Calculated properties

With ωB97M-V//r²SCAN+rVV10, we obtain for the reaction SiMe3(NHSiMe3) → hmds* + H* (by N-H scission, opening one of the surface's Si-O bonds; SiMe3(NHSiMe3) = hexamethyldisilazane) on a-SiO2 (4.1 OH/nm²) (1.45 nm² periodic slab model) (remark: r2SCAN+rVV10 missed its lab check on barriers; one patch of a glass that a learned potential made; the slab has a lower form) a ΔETS (vs. separated reactants) of 0.11 eV.
Calculations on an O atom (bonded to 3 In; to 4 In without the defect; 2.93 Å from the defect) at an O vacancy holding one H (charge +1; as H on metal; the missing O was bonded to 3 In; nearest metals In at 2.0 Å, In at 2.3 Å, In at 2.4 Å, In at 3.1 Å and In at 3.6 Å) in amorphous In-Ga-Zn-O (In:Ga:Zn = 10:1:1) with DFT-r2SCAN (remark: such values missed their lab check; a learned potential made the glass) yield a ¹⁷O quadrupole coupling C_Q (eQV_zz/h) of 2.74 MHz and a quadrupolar asymmetry of 0.83.
With r²SCAN+rVV10//rev-vdW-DF2, we obtain for Cl transfer from Al(CH3CH(CH2)CH3)2Cl* to the Al-terminated γ-TiAl(110) surface to give Al(CH3CH(CH2)CH3)2* and Cl* (remark: the same calculation in rev-vdW-DF2 missed its lab check; the slab's lower magnetic state isn't used) an activation barrier relative to the adsorbed reactant of 0.23 eV and an energy of the activated complex relative to the reactant in the gas phase of -1.44 eV.
With ωB97M-V//ωB97X-D3(BJ), we obtain for electron attachment to an isolated AlH2(SH) molecule with dissociation into neutral AlH2 and the SH⁻ anion (remark: not checked against measurements) a thermodynamic threshold (T = 0 K) of 1.92 eV.
With DFT-PBEsol, we obtain for a single Mo adatom on the W(110) surface alloy with 25 at.% Bi in the outermost layer (remark: the same calculation in r2SCAN+rVV10 missed its lab check on metal adatoms; the adatom is metastable, as it's lower once it enters or rearranges the surface; the added element's arrangement is assumed) an energy of adsorption from the free atom (negative for stable adsorption) of -5.110 eV.
With CCSD(T)//ωB97X-D3(BJ), we obtain for the gas-phase dissociation AcOEt → CH3CHOC(O)CH3 + H (parent molecule: ethyl acetate) (remark: not checked against measurements) a bond strength (BDE, 0 K) of 4.15 eV.
With DFT-r2SCAN, we obtain for an O atom (bonded to 2 In, 1 Ga and 1 Zn; 3.39 Å from the defect) at an O vacancy holding one H (charge -1; as H on metal; the missing O was bonded to 1 In, 1 Ga and 1 Zn; nearest metals Zn at 1.6 Å, Ga at 2.1 Å, In at 2.7 Å, In at 3.6 Å and In at 3.7 Å) in low-density amorphous structure of InGaZnO4 at 5.24 grams per cubic centimetre (remark: such values missed their lab check; a learned potential made the glass; metals trap two of the electrons, and in HSE06 such forms are almost never as stable as charge +1; includes a lasting rearrangement of the glass) a ¹⁷O quadrupole coupling C_Q (eQV_zz/h) of 2.31 MHz and a quadrupolar asymmetry of 0.53.
Calculations on the second TS of Si-N bond scission by H3PO4 in aqueous solution (Si(OH)2F-NHSiH3 cluster model of silicon nitride) (3 further explicit waters, etchant at 1 mol/L, associative path; at this point: H transfer) with B3LYP-D4/C-PCM yield a Si(central)–N(leaving) bond length of 1.783 Å and a magnitude of the imaginary vibrational frequency of 507 cm⁻¹.
Calculations on arsenic on the nitrogen site (As_{N}) in wurtzite aluminum nitride (P6_3mc) (defect charge +1, spin moment 1 μB, n_def = 1×10²⁰ cm⁻³, scattering by free carriers excluded, direction-averaged) with PBEsol (partly with r²SCAN force constants) + T-matrix and Boltzmann transport (remark: the same calculation in r2SCAN missed its lab check on dopants that give free carriers; the defect's scattering is probably a little low; leaves out scattering by the defect's spin or reorientation; from a small supercell, whose images affect the defect strongly; sensitive to a small gap between the defect's levels) yield a lattice thermal conductivity at 300 K with defect scattering from force-constant changes only of 95.4 W m-1 K-1.
Calculations on Zr on Al's site next to interstitial H in α-Al2O3 (R-3c) (charge -2, C3 symmetry, local vibrational mode: the 2nd highest of 2, a bend or wag of H across its bonds to Al and Zr, 2-fold degenerate) with PBEsol at r²SCAN's lattice yield a harmonic wavenumber of 1057 cm⁻¹.
With HSE06 + Boltzmann transport with a constant relaxation time, we obtain for EuGe2-type strontium digermanide (after r2SCAN structural relaxation) (remark: the same calculation in r2SCAN missed its lab check on Hall coefficients for a constant mean free path; the mean Hall coefficient's sign depends on the scattering that is assumed; so anisotropic that a polycrystal's value can lie far from the mean) an ordinary RH at 295 K (H ∥ a, low-field limit, negative if electron-like) of 103 ×10⁻¹⁰ m³/C, a weak-field ordinary Hall constant at 295 K for a c-axis field (positive if hole-like) of 27.6 ×10⁻¹⁰ m³/C and a direction-averaged ordinary low-field Hall coefficient RH at 295 K (negative for electrons) of 77.8 ×10⁻¹⁰ m³/C.
Calculations on the bcc Mo(110) / 28.3 O atoms per nm² / bcc W(110) junction (bottom-to-top order, ≤0.3% strain, close-packed directions aligned) with r²SCAN + Landauer transport (remark: this method missed its lab check on sharp joins of pure metals; an idealized interface) yield a spin-resolved specific resistance (spin up) of 127 fΩ m² and a spin-down specific resistance of 48.6 fΩ m².
With transition-state theory on rev-vdW-DF2//r²SCAN+rVV10, we obtain for (1-ethyl-1,4-cyclohexadiene)(ethylbenzene)ruthenium adsorbed on a full inhibitor layer of acetylacetone (enol) (bound by Hacac → C5H7O2* + ½ H2; 3.4 per nm²) on bare TiN(100) (1.78 nm² cell, gas at 10 Pa) (remark: not checked against measurements; with estimated vibrations) a log10(θ) at adsorption-desorption equilibrium for the intact molecule, 250 °C, reactions ignored of -10.3.
Calculations on an extra Cu atom in fluorosilicate glass (SiOF) with 7% F (charge +1, Fermi level at mid-gap, mean over cells' lowest sites) with DFT-r2SCAN (remark: not checked against measurements; the glass is a bond-switching model) yield a solution energy relative to bulk Cu of 2.13 eV and a formation energy with μ_Cu set to the energy of an isolated Cu atom of -1.77 eV.
Calculations on boron on the beryllium site (B_{Be}) in bromellite (beryllia) (1E20 defects/cm3 of charge -1, B relaxes away from the ideal site, no phonon scattering by carriers, direction-averaged) with HSE06 (partly with r²SCAN force constants) + T-matrix and Boltzmann transport (remark: the same calculation in r2SCAN missed its lab check on dopants that give free carriers; the defect's scattering is probably a little low) yield a lattice thermal conductivity at 300 K with defect scattering from force-constant changes only of 145 W m-1 K-1.
Calculations on H2O adsorbed on a full inhibitor layer of butanal (bound by butanal + H* → C4H9O*; 3.0 per nm²) on m-ZrO2(-111) hydroxylated with 4.5 bridging OH nm⁻² (1.33 nm² periodic slab model) with transition-state theory on ωB97M-V//r²SCAN+rVV10 (remark: r2SCAN+rVV10 missed its lab check on layers' densities and losses) yield an Arrhenius parameter Ea of molecular desorption at 250 °C of 1.22 eV, a log10 k_des (k_des in s⁻¹) for desorption of the intact molecule at 150 °C of 2.3, a log10 k_des (k_des in s⁻¹) for desorption of the intact molecule at 250 °C of 5.1, a log10 k_des (k_des in s⁻¹) for desorption of the intact molecule at 350 °C of 6.9 and a log10 k_des (k_des in s⁻¹) for desorption of the intact molecule at 450 °C of 8.3.
With a mean-field microkinetic model on rev-vdW-DF2 (worse than guessing on published processes), we obtain for thermal atomic layer deposition of PtSi from sequential Pt(PF3)4 and SiH3Cl pulses on the silicon-terminated PtSi(011) surface (lattice parameters b < a < c) (doses: 10 Pa for 2 s then 100 Pa for 10 s, with 5 s purges) (remark: this model missed its lab check; growth from the precursor alone may be false; some by-products' volatility is assumed; saturation is unsure, as dense layers rebuild the surface; no growth of PtSi; that may be false, as this functional puts deposition too far uphill) a net per-cycle Pt growth at 100 °C of 0.00 atoms/nm² and a net per-cycle Si growth at 100 °C of 0.00 atoms/nm².
Calculations on the reaction C6H5S* + H* → PhSH at a full inhibitor layer of benzenethiol (bound by PhSH + NH2* → C6H5S* + NH3; 3.4 per nm²) on a-Si3N4 with 4.3 NH2/nm² and 4.3 NH/nm² (1.16 nm² periodic slab model) with transition-state theory on optB88-vdW//r²SCAN+rVV10 (remark: r2SCAN+rVV10 missed its lab check on layers' densities and losses; from a constrained structure, not a true saddle; its edge-sharing tetrahedra may be unusually reactive; one patch of a glass that a learned potential made; the slab has a lower form; with estimated vibrations) yield a forward activation energy from the Arrhenius equation at 250 °C of 2.72 eV, a lg(k_forward/s⁻¹) at 250 °C of -12.7 and a log10 of the backward rate constant (s⁻¹) at 250 °C of 11.7.
With DFT (LDA), we obtain for rutile TiO2 with 1 Al for Ti and 1 F for O in 8 formula units (lowest arrangement found, (110) film clamped to the lattice of IrO2, space group Cm, the ideal rutile cell's axes a ≤ b, single domain at 0 K and fixed strain) (remark: the same calculation in r2SCAN+rVV10 missed its lab check; the cell is polar, so this may be a frozen ferroelectric's response; undoped rutile TiO2 comes out much too soft) an avg. static dielectric constant κ of 64.9, a static dielectric constant εs normal to the film plane of 83.8, a static εr (E ∥ a) of 73.1, a b-axis static dielectric constant of 73.1 and a c-axis static dielectric constant of 48.7.
Calculations on a vacancy of Hf in HfSiO4 (I41/amd) (charge -4, atom: Hf with 8 O at 1.96 to 2.43 Å, 3.5 Å from the defect) with DFT-r2SCAN yield a ground-state partial charge on hafnium from Bader analysis of 2.71 e and a Hf Bader charge variation ΔQ with respect to the perfect lattice of -0.03 e.
Calculations on the gas-phase reaction La(OEt)3 + NH3 → La(NH2)(OEt)2 + EtOH with ωB97M-V//PBE0-D3(BJ) (remark: not checked against measurements) yield an enthalpy change of the reaction at 298 K of 86.4 kJ mol⁻¹, a Gibbs energy change on reaction at 298 K and 1 bar of 79 kJ mol⁻¹, a Gibbs energy change on reaction at 500 K and 1 bar of 71 kJ mol⁻¹ and a Gibbs energy change on reaction at 700 K and 1 bar of 63 kJ mol⁻¹.
Calculations on F at a vacancy trap on the W sublattice of tungsten mononitride (Pm-3m) (F with 3 W in its coordination shell, host N pushed out of the lattice sites, energy to create the vacancy included, F supplied by F2 gas, W removed to a pure W reservoir) with PBEsol on rescaled r²SCAN geometries (remark: not checked against measurements) yield a solution energy E_sol excluding zero-point energy of 0.34 eV and a solution energy including r2SCAN zero-point energy of 0.37 eV.
With DFT-HSE06, we obtain for the N_O defect in a-In-Zn-O (In/Zn = 1/2) (remark: a learned potential made the glass; not checked against measurements, and a related check on crystals missed) a SD of the (+1/-1) CTL over sites of 0.19 eV and a site-to-site standard deviation of the charge transition level ε(+1/-1) relative to the VBM of 0.23 eV.
Calculations on an O atom (neighbours In at 2.06 Å (which has 5 O), In at 2.12 Å (5 O), In at 2.14 Å (5 O); 2.24 Å from the defect) at an O vacancy (charge +2; the missing O was bonded to 4 In; nearest metals In at 2.3 Å, In at 2.3 Å, In at 2.5 Å, In at 2.6 Å and Ga at 3.7 Å) in amorphous In-Ga-Zn-O (In:Ga:Zn = 4:1:1) with r²SCAN with a full core hole (remark: such values missed their lab check; a learned potential made the glass) yield a shift in the O K-edge absorption threshold with respect to the same atom without the defect of 0.00 eV and an O K-edge absorption centroid shift relative to the same atom without the defect of -0.15 eV.
With LAK on r²SCAN geometries, we obtain for a Ga atom (bonded to 5 O at 1.81 to 2.12 Å) in a-InGaO (In:Ga = 3:1) (quenched structure 1, no defects) (remark: such values missed their lab check; a learned potential made the glass; the sign means little, as η is near 1) a quadrupole interaction constant C_Q of the ⁷¹Ga nucleus of -19.6 MHz.
Calculations on CH3CH2CH2 adsorbed on Mo/Si-terminated tetragonal MoSi2(110) with rev-vdW-DF2 yield a Bader net charge Q_ads of -0.61 e, an adsorbate-induced work function change, one adsorbate per 1.25 nm² of -0.38 eV and a highest harmonic vibrational frequency of the adsorbate of 3022 cm⁻¹.
With RPBE//rev-vdW-DF2, we obtain for the dissociation of adsorbed MoO(C6H6) into adsorbed Mo(C6H6) and O on Mo(110) (remark: this method puts whole depositions too far uphill) a reaction energy E_rxn, non-interacting separate adsorbates of -0.26 eV.
With B2GP-PLYP-D3(BJ)//ωB97X-D3(BJ), we obtain for gaseous PF3 (name: phosphorus trifluoride) (remark: not checked against measurements) an adiabatic ionisation potential (AIP) of 11.25 eV.
With DFT-HSE06, we obtain for an O atom (bonded to 2 Ga at 1.90 Å and 1 Hf at 2.08 Å; at the interface) in a stack of HfO2 on Ga-terminated GaAs(001) (remark: one small model of the interface) an oxygen partial atomic charge (IAO scheme, ground state) of -0.77 e.
Calculations on lone W adatom on a suspended 1H-MoS2 sheet, one layer thick, strained 6% in biaxial tension, with two nearest S vacancies on opposite surfaces with rev-vdW-DF2 on r²SCAN+rVV10 geometries (remark: the same calculation in r2SCAN+rVV10 missed its lab check) yield a binding energy at the most stable site, relative to the free atom (positive = bound) of 7.35 eV, a saddle-point energy for passing through, measured from the free-atom limit of -6.30 eV, an energy of the lowest-energy site referenced to the adatom on the pristine sheet of -1.28 eV and an energy at the top of the pass-through path measured from the adatom state on the pristine monolayer of -0.23 eV.
Calculations on the metal atom (of those within 4 Å) whose 1s level changes most at interstitial H (charge +1) in amorphous In-Ga-Zn-O (In:Ga:Zn = 1:2:1) with HSE06 on r²SCAN geometries (remark: such values missed their lab check, which had only other elements; a learned potential made the glass; some sites include a lasting rearrangement of the glass) yield an unsigned ¹¹⁵In QCC (C_Q), avg. of 5 In sites of 275 MHz, a smallest ¹¹⁵In NMR quadrupolar coupling magnitude C_Q among 5 sites where the atom in question is indium of 154 MHz, a maximum magnitude of the ¹¹⁵In quadrupolar coupling constant C_Q over 5 In sites of 424 MHz and a standard deviation (1σ) of the magnitude of the ¹¹⁵In quadrupolar coupling constant C_Q over 5 In sites of 110 MHz.
Calculations on the reaction N2O(g) + e⁻ → N2(g) + O⁻(g) (parent molecule: nitrous oxide) with ωB97M-V//ωB97X-D3(BJ) (remark: not checked against measurements) yield a thermodynamic threshold (T = 0 K) of 0.16 eV.